## Al3Nb3N8 (space group Pm), on the lattice of Al3V3N8
rev-vdW-DF2 results
average electron effective mass: 0.89 mₑ

## CaCu2O4 (space group I41/a), -4.5% biaxial strain in the (001) plane, other dimensions held
MACE-MPA-0 (machine-learned potential) results
strain energy: 38.93 meV per atom
average of the two in-plane principal stresses (tension taken as positive): -13.63 GPa